Crystal & Symmetry & System & Functional & Remark & Density of states within about 0.4 eV of the Fermi energy [states/eV per atom] \\
\hline
IrZn$_{15}$ & No. 187 & substitutional Cd impurity at the Zn site (site 1 of 5), 1-in-45 replacement & r2SCAN meta-GGA & - & 0.220 \\
hexagonal ScRuSi & - & substitutional Bi impurity at the Si site (9-fold site), 1-in-9 replacement & r2SCAN+SOC & - & 0.318 \\
Sr$_{8}$ZnBi$_{5}$ & No. 82 & neutral Bi interstitial, periodic cell with 28 atoms & HISS & doubtful: a label or description may not fit the structure that was computed & 0.175 \\
VMoSb4 & Cm & Re substituting for Mo, 1 in 6 & optB86b-vdW & - & 0.566 \\